Calculated properties

the reaction Al(CH3CH(CH2)CH3)2(Me-amd)* → Al(CH3CH(CH2)CH3)2* + Me-amd* on Al/Cu-terminated θ-CuAl2(101) (Me-amd: N,N'-dimethylacetamidinate) was studied in rev-vdW-DF2, where its stretched Al-N bond length in the TS geometry (bond breaking) equals 2.77 Å, its ν<sub>imag</sub> of the transition state (magnitude, slab frozen) equals 91 cm^-1, its Q<sub>ads</sub>^TS (Bader, net) equals -0.46 e and its ZPVE correction to the forward barrier height equals -0.04 eV.